First-principles data

Ru7SSi8 (space group P1), far pair by r2SCAN meta-GGA -> binding energy E$_{b}$ of the defect pair (negative for attraction) -0.556 eV
Th-Pd-In compound Th$_{2}$Pd$_{2}$In (space group P4/mbm, #127), (100)-oriented surface, 3.9 Å slab by r2SCAN+D3(BJ)-ATM+SOC -> density of states within about 0.2 eV of the Fermi energy 1.146 states/eV per atom
BeCuGaSe3 (space group Cm), (010) surface, 3.8 Å film by TASK -> conduction band minimum below the vacuum level 2.8 eV
La-Au-In compound LaAu$_{2}$In (space group P6$_{3}$/mmc, #194), (10$\bar{1}$0)-oriented surface, 12.5 Å slab by r2SCAN meta-GGA -> mean nearest-neighbour distance 2.923 Å, slab thickness between the outermost nuclei 10.95 Å, min. internuclear distance 2.833 Å
AgCrP$_{2}$S$_{6}$ (space group P2/c, #13), two-dimensional crystal, thickness 1 layer by r2SCAN+rVV10 (remark: not the ground state) -> largest on-site spin moment 2.887 μ_B
Sr$_{2}$Ir$_{2}$CuSi$_{3}$ (strontium iridium copper silicide) (space group Amm2, #38), O$_{\mathrm{i}}$[0] center, 32-atom supercell by GGA-PBEsol -> density of states within about 0.4 eV of the Fermi energy 0.390 states/eV per atom
CaI$_{2}$ (calcium iodide) (space group R$\bar{3}$m, #166), Te$_{\mathrm{I}}$ center, substitution level 1/24 by B1WC -> calculated largest energy gap near the Fermi level 2.755 eV, calculated ε(lowest unoccupied) − ε(highest occupied) 1.436 eV, total spin moment m$_{s}$ of the cell 1 μ_B; vs experimental value: undoped CaI2 (P-3m1): band gap = 6.0 eV
rock-salt ScS (space group Fm-3m), Ga substituting for Sc, 1 in 16 by r2SCAN+SOC (remark: doubtful: it includes the strain energy of another functional's geometry) -> ΔE$_{sub}$ 3.2 eV